DFT results

When the Ga_Al–O_i center in alpha-aluminum oxide (space group R-3c) (charge +1, spin 1/2, about C1 symmetry, nucleus: O with 3 Al at 1.87 to 2.01 Å and 1 Ga at 2.06 Å, 3.39 Å from the atom with the most spin) is calculated with hybrid DFT (HSE06), the isotropic part of the ¹⁷O hyperfine tensor is -9.70 MHz, the ¹⁷O anisotropic hfi parameter (A∥ − a)/2 is -5.35 MHz, the ¹⁷O quadrupole coupling constant is 2.48 MHz, the EFG asymmetry parameter η is 0.61, the atomic spin population (Voronoi partitioning) is 0.029 electrons and the PAW-sphere s spin population of the atom is 0.001 electrons. We ran r2SCAN on HSE06 geometries on C on O's site next to Ca on Hf's site in monoclinic HfO2 (space group P21/c) (charge -1, spin 1/2, on the O site with 3 Hf at a mean 2.08 Å, about C1 symmetry, nucleus: O with 1 C at 1.47 Å and 3 Hf at 2.19 to 2.23 Å, 1.47 Å from the atom with the most spin) (remark: in a test radical the isotropic part was over 25% off the all-electron value) and found that its isotropic part of the ¹⁷O hyperfine tensor is -21.0 MHz and its ¹⁷O anisotropic hfi parameter (A∥ − a)/2 is -10.7 MHz. We ran PBEsol on HSE06 geometries on the La_Hf–V_O center in ordered Hf0.5Zr0.5O2 (space group Pc) (polar orthorhombic phase, Hf and Zr in alternate (001) planes, charge -2, spin 1/2, on the O site with 2 Hf and 1 Zr at a mean 2.11 Å, about C1 symmetry, nucleus: O with 2 Zr at 2.04 to 2.12 Å and 1 Hf at 2.07 Å, 6.22 Å from the atom with the most spin) and found that its isotropic part of the ¹⁷O hyperfine tensor is -5.59 MHz, its ¹⁷O anisotropic hfi parameter (A∥ − a)/2 is -2.82 MHz, its ¹⁷O quadrupole coupling constant is 1.08 MHz and its atomic spin population (Voronoi partitioning) is 0.037 electrons. When S_O in monoclinic zirconium dioxide (charge +1, spin 1/2, on the O site with 3 Zr at a mean 2.09 Å, about C1 symmetry, nucleus: O with 3 Zr at 2.07 to 2.25 Å and 1 S at 2.34 Å, 2.34 Å from the atom with the most spin) is calculated with PBEsol on HSE06 geometries (remark: this charge is never the stable one), the isotropic part of the ¹⁷O hyperfine tensor is -36.3 MHz, the ¹⁷O anisotropic hfi parameter (A∥ − a)/2 is -40.1 MHz, the ¹⁷O quadrupole coupling constant is -2.98 MHz and the atomic spin population (Voronoi partitioning) is 0.255 electrons.